Task: estimate the HSE06 hybrid DFT result for a defect pair of an oxygen atom occupying a nitrogen lattice site and a zirconium atom occupying an aluminum lattice site in 2H-aluminium nitride.
Answer: association energy (isolated defects minus complex) for E$_{F}$ at the VBM -0.55 eV, association energy (isolated defects minus complex) for E$_{F}$ at midgap -0.55 eV, association energy (isolated defects minus complex) for E$_{F}$ at the CBM 1.47 eV and association energy (isolated defects minus complex) for neutral pair from neutral constituents 1.30 eV